Simulation summary

Formula  Symmetry  Case  Functional  Remark  Result  lab value
TlLuTe2  R-3m  -  r2SCAN+rVV10  -  rms vibrational amplitude of thallium in the c direction at 298 K 0.145 Å; r.m.s. amplitude of thermal vibration of Tl transverse to the c-axis at T = 298 K 0.154 Å; rms vibrational amplitude of lutetium in the c direction at 298 K 0.111 Å; r.m.s. amplitude of thermal vibration of Lu transverse to the c-axis at T = 298 K 0.095 Å; rms vibrational amplitude of tellurium in the c direction at 298 K 0.105 Å; r.m.s. amplitude of thermal vibration of Te transverse to the c-axis at T = 298 K 0.099 Å  -
hexagonal Sb2Te  P-3m1  holes  r2SCAN+SOC  The undoped crystal's own electrons and holes change the coefficient by 10 μV/K or more up to 10¹⁹ per cm³ at 300 K, up to 10²⁰ at 600 K and up to 10²⁰ at 900 K, and the second set's often at heavier doping and lower temperature too. Those values, of which some even have their sign reversed, hang on the gap, and on giving electrons and holes the same relaxation time. r2SCAN usually makes a gap too narrow  S (900 K, doping 1e+18 cm⁻³) -6 μV K⁻¹; S (900 K, doping 1e+19 cm⁻³) 1 μV K⁻¹; S (900 K, doping 1e+20 cm⁻³) 58 μV K⁻¹; S (900 K, doping 1e+21 cm⁻³) 55 μV K⁻¹  -
U3MnRb2O11  R-3c  -  r2SCAN+U  -  Rb-projected mean phonon frequency 99 1/cm; Mn-projected mean phonon frequency 166 1/cm; U-projected mean phonon frequency 155 1/cm; O-projected mean phonon frequency 375 1/cm  -
RhAgS2  P21/m  -  DFT-r2SCAN  -  per-axis rms displacement of Ag atoms from equilibrium at 298 K 0.174 Å; per-axis rms displacement of Rh atoms from equilibrium at 298 K 0.069 Å; per-axis rms displacement of S atoms from equilibrium at 298 K 0.078 Å  -
SnCaF6  Fm-3m  n-type carriers  HSE06+SOC  -  maximum power factor divided by relaxation time at room temperature 3.4 ×10¹⁰ W/(m K² s); maximum power factor divided by relaxation time at 600 K 9.3 ×10¹⁰ W/(m K² s); maximum power factor divided by relaxation time at 900 K 16 ×10¹⁰ W/(m K² s)  -
RbBF4  Pnma  electrons  r2SCAN+SOC  -  S (300 K, doping 1e+18 cm⁻³) -422 μV K⁻¹; S (300 K, doping 1e+19 cm⁻³) -230 μV K⁻¹; S (300 K, doping 1e+20 cm⁻³) -77 μV K⁻¹  -
ZnMg3Te4  P-43m  n-type carriers  HSE06+SOC  -  S (600 K, doping 1e+18 cm⁻³) -431 μV K⁻¹; S (600 K, doping 1e+19 cm⁻³) -243 μV K⁻¹; S (600 K, doping 1e+20 cm⁻³) -95 μV K⁻¹  -
Ca4TbO10B3  Cm  -  DFT-r2SCAN  4f levels left out  computed smallest direct gap 5.11 eV  -
Sr5N2Se2  C2/m  -  r2SCAN+rVV10  -  vibrational free energy at 50 K 30 meV atom⁻¹; vibrational free energy at 100 K 25 meV atom⁻¹; vibrational free energy at 200 K 4 meV atom⁻¹; vibrational free energy at 298 K -28 meV atom⁻¹; vibrational free energy at 600 K -169 meV atom⁻¹; vibrational free energy at 1000 K -415 meV atom⁻¹  -
Y3GaSi3  Imm2  -  DFT-r2SCAN  -  electron-phonon interaction constant λel-ph 0.27; relative contribution of the three lowest phonon branches to λ 20 %; superconducting critical temperature Tc 0.00 K; Tc^aniso 0.00 K; electronic specific heat coefficient γ including electron-phonon enhancement 7.1 mJ/(K² mol of formula units); total DOS at the Fermi level (both spins) 0.34 per eV per atom  -
AgY2P2O  C2/m  -  r2SCAN+SOC  The undoped crystal's own electrons and holes change the coefficient by 10 μV/K or more up to 10¹⁹ per cm³ at 300 K, up to 10²⁰ at 600 K and up to 10²⁰ at 900 K, and the second set's often at heavier doping and lower temperature too. Those values, of which some even have their sign reversed, hang on the gap, and on giving electrons and holes the same relaxation time. r2SCAN usually makes a gap too narrow. HSE06 gives these bands a gap of 0.35 eV  Seebeck coefficient S of the undoped material at room temperature along the principal axis of lowest conductivity 361 μV K⁻¹; Seebeck coefficient S of the undoped material at 600 K along the principal axis of lowest conductivity 288 μV K⁻¹; Seebeck coefficient S of the undoped material at 900 K along the principal axis of lowest conductivity 267 μV K⁻¹  -
alpha-cristobalite SiO2  P41212  -  DFT-r2SCAN  -  static dielectric constant ε0 4  static permittivity = 3.81 (cristobalite, ceramic, microwave frequency)
HfAlCuS4  Imma  n-type carriers  r2SCAN+SOC  The undoped crystal's own electrons and holes change the coefficient by 10 μV/K or more up to 10¹⁸ per cm³ at 600 K and up to 10¹⁹ at 900 K, and the second set's often at heavier doping and lower temperature too. Those values hang on the gap, and on giving electrons and holes the same relaxation time. r2SCAN usually makes a gap too narrow. HSE06 gives these bands a gap of 1.08 eV  S (600 K, doping 1e+18 cm⁻³) -243 μV K⁻¹; S (600 K, doping 1e+19 cm⁻³) -237 μV K⁻¹; S (600 K, doping 1e+20 cm⁻³) -102 μV K⁻¹  -
ZnMg14CuO16  P4/mmm  -  r2SCAN and HSE06  -  position of the strongest infrared absorption band 396 1/cm; absolute infrared intensity of the most intense band 9238 km/mol; sum of IR intensities 19233 km/mol; highest LO frequency of the IR-active modes 704 1/cm  -
ZnCdTe2  R3m  -  r2SCAN and r2SCAN+rVV10  signs depend on the cell's orientation  electrooptic constant r33 -5.97 pm/V; electrooptic constant r22 3.63 pm/V; electrooptic constant r51 2.50 pm/V; electrooptic constant r13 2.30 pm/V  -
GeO2  I-4m2  -  DFT-r2SCAN  signs depend on the cell's orientation  piezoelectric strain coefficient d15 -9.7 pC/N; piezoelectric strain coefficient d31 -2.6 pC/N  -
AgAsF6  R-3  n-type carriers  r2SCAN+SOC  -  S (900 K, doping 1e+18 cm⁻³) -577 μV K⁻¹; S (900 K, doping 1e+19 cm⁻³) -380 μV K⁻¹; S (900 K, doping 1e+20 cm⁻³) -192 μV K⁻¹  -
Au2SrGeS4  I222  -  r2SCAN and r2SCAN+rVV10  -  highest LO frequency of the IR-active modes 388 1/cm  -
Bi2Co2NbSc  Pmn21  hole transport  HSE06+SOC  -  S (600 K, doping 1e+18 cm⁻³) 609 μV K⁻¹; S (600 K, doping 1e+19 cm⁻³) 412 μV K⁻¹; S (600 K, doping 1e+20 cm⁻³) 225 μV K⁻¹; S (600 K, doping 1e+21 cm⁻³) 96 μV K⁻¹  -
Sr2CeO4  Pbam  -  DFT-r2SCAN  without LO-TO splitting  maximum zone-center phonon frequency (no LO-TO splitting) 565 1/cm  -
fergusonite TaYO4  C2/c  hole transport  HSE06+SOC  -  S (900 K, doping 1e+18 cm⁻³) 790 μV K⁻¹; S (900 K, doping 1e+19 cm⁻³) 592 μV K⁻¹; S (900 K, doping 1e+20 cm⁻³) 395 μV K⁻¹; S (900 K, doping 1e+21 cm⁻³) 209 μV K⁻¹  -
D022 InPd3  -  T = 600 K  DFT-r2SCAN  -  cubic anharmonic force as a percentage of the harmonic force at classical thermal displacements 29; four-phonon scattering as a percentage of all scattering of heat-carrying phonons 19; percentage contribution of tunneling to thermal conductivity 11  -
In2Ag2Se3S  C2  n-type carriers  r2SCAN+SOC  The undoped crystal's own electrons and holes change the coefficient by 10 μV/K or more up to 10¹⁸ per cm³ at 900 K, and the second set's often at heavier doping and lower temperature too. Those values hang on the gap, and on giving electrons and holes the same relaxation time. r2SCAN usually makes a gap too narrow. HSE06 gives these bands a gap of 1.15 eV  S (600 K, doping 1e+18 cm⁻³) -300 μV K⁻¹; S (600 K, doping 1e+19 cm⁻³) -132 μV K⁻¹; S (600 K, doping 1e+20 cm⁻³) -45 μV K⁻¹  -
alpha-SnS  Pnma  holes  HSE06+SOC  -  S (300 K, doping 1e+18 cm⁻³) 401 μV K⁻¹; S (300 K, doping 1e+19 cm⁻³) 211 μV K⁻¹; S (300 K, doping 1e+20 cm⁻³) 73 μV K⁻¹; S (300 K, doping 1e+21 cm⁻³) 17 μV K⁻¹  -